DFT results

MgO in Fm-3m, Pt on Mg's site, charge +1, spin 1/2, about D4h symmetry, nucleus: Mg with 6 O at 2.07 to 2.15 Å, 3.01 Å from the atom with the most spin, mean of 8 alike / PBEsol on HSE06 geometries (remark: the isotropic part lacks core polarization) / isotropic part of the ²⁵Mg hyperfine tensor: 0.64 MHz / anisotropic ²⁵Mg hyperfine coupling constant b (A∥ = a + 2b): -0.12 MHz
InGaZnO₄ quenched into the amorphous state at 3 K ps⁻¹, O atom (of a hydroxyl; neighbours Ga at 1.95 Å (which has 5 O), In at 2.12 Å (6 O); H at 0.982 Å; 0.98 Å from the defect) at interstitial H (charge +1; as a hydroxyl; nearest metals Ga at 2.3 Å, Ga at 2.6 Å, In at 2.8 Å, Zn at 2.9 Å and In at 3.0 Å), spectral broadening 1 eV, measured ZnO peak used as the energy calibration standard / r²SCAN with a full core hole (remark: not checked against measurements; a learned potential made the glass; includes a lasting rearrangement of the glass) / O K-edge σ_abs at peak 1 of 2: 0.77 Mb / O K-edge XAS peak cross-section (peak 2 of 2): 1.42 Mb
orthorhombic IrSi in Pnma, vacancy-assisted Mn migration, replacing iridium, paired with an iridium vacancy, b the shortest and c the longest axis / r²SCAN / QB(Mn, TS) from Bader charge analysis: 0.84 e / magnetic moment of Mn at the transition state: 3.50 μ_B / defect relaxation volume in the saddle-point configuration: 3.7 Å3 / shortest Mn–Si separation in the transition-state geometry: 2.44 angstrom / shortest Mn–Ir separation in the transition-state geometry: 2.73 angstrom
β-Si3N4(0001) with 6.0 NH2 and 6.0 NH per nm², band of the Si-N stretch of NH2 bonded to Hf and Si (4 modes per cell) at the reacting site before the step N-H* + N-HfCl3* → (N)2HfCl2* + HCl (earlier: HfCl4 binds at N-H and loses Cl as HCl), 1.5 nm² cell / rev-vdW-DF2 / mean bond length ⟨r⟩ of the stretching bonds: 1.770 angstrom
amorphous oxide of In and Ga in the atomic ratio 1:2, O atom (bonded to 2 In and 2 Ga; to 2 In and 1 Ga without the defect; 2.48 Å from the defect) at an O vacancy holding one H (charge -1; as H on metal; the missing O was bonded to 1 In and 3 Ga; nearest metals Ga at 1.7 Å, Ga at 1.9 Å, Ga at 2.2 Å, In at 2.5 Å and Ga at 3.4 Å) / HSE06 on r²SCAN geometries (remark: such values missed their lab check; a learned potential made the glass; it may ionize in a larger cell; metals trap two of the electrons, and in HSE06 such forms are almost never as stable as charge +1) / ¹⁷O quadrupole coupling constant (C_Q): -2.87 MHz
zinc-blende GaP in F-43m, Mo on Ga's site, net spin 1 μB at charge 0 and 0 μB at charge -1 / HSE (remark: such energies were too low in their lab check) / classical (Franck-Condon) emission energy for radiative electron capture at charge 0: 0.72 eV / vertical photoionisation energy for electron release from charge state -1: 0.89 eV / Eem^vert (h⁺ capture, initial q = -1): 1.37 eV / vertical valence-band-to-defect transition energy, initial charge 0: 1.54 eV
zincblende AsB, nearest-neighbor V_B–C_As pair, energetically preferred configuration in each charge state / HSE (remark: the spin is unsure; not checked against measurements) / (0/-1) charge transition level above the VBM at -1.5% hydrostatic volume change: 0.620 eV / (0/-1) charge transition level above the VBM at +1.5% hydrostatic volume change: 0.614 eV / (0/-1) transition level above the valence band maximum under -2% biaxial (001) in-plane strain, for the lowest-energy orientation: 0.527 eV / (0/-1) transition level above the valence band maximum under +2% biaxial (001) in-plane strain, for the lowest-energy orientation: 0.426 eV / (0/-1) charge transition level above the VBM at -1% strain under uniaxial stress along [110], most favorable defect orientation: 0.534 eV / (0/-1) charge transition level above the VBM at +1% strain under uniaxial stress along [110], most favorable defect orientation: 0.558 eV
transition state in the aqueous cleavage of the Sn-O bond of Sn(CH3)(OH)2-OSn(OH)2CH3 (a cluster model of a tin-oxo resist) by water (helped by NH3), 3 further explicit waters, etchant at 1 mol/L, hydrolysis; at this point: Sn-O breaks / ωB97M-V/SMD//B3LYP-D4 / Sn-O Wiberg bond order (bond to the leaving group): 0.13 / IAO charge on the central Sn atom: 1.82 e / leaving O atom charge (IAO): -0.89 e